Calculated properties

Formula & System & Theory & Remark & Result \\
\hline
β-ZrF4(100) with one added ZrF4 unit & ligand transfer F* + Hacac → acac* + HF, which hands acac to the added Zr atom (originally bonded to 6 F), 1.54 nm² cell & RPBE//r2SCAN+rVV10 & not checked against measurements; a surface atom is also pulled from its site & reaction energy (from the separated reactants to the separated products) -0.35 eV; reaction energy (from the separated reactants to the adsorbed products, before desorption) -0.39 eV; desorption energy of the gaseous product 0.04 eV \\
rearranged bare monoclinic HfO2(001) after adsorption of 8.5 HF/nm² & 1.05 nm² surface cell & r2SCAN+rVV10 & a rebuilt layer, which a real surface needn't reach; from a provisional projection & mean H-O ICOHP (added H bonded to 1 O) -9.14 eV; mean H-O bond order ICOBI (added H bonded to 1 O) 0.75 \\